Calculated properties

Task: estimate the rev-vdW-DF2 result for the band of the Si-F stretch of F bonded to Si (4 modes per cell) on amorphous SiO₂ with 4.1 F atoms/nm² (A_cell = 1.5 nm²) (remark: such values missed their lab check in r2SCAN+rVV10; one small patch, and a learned potential made the glass).
Answer: intensity-weighted mean harmonic frequency 923 cm⁻¹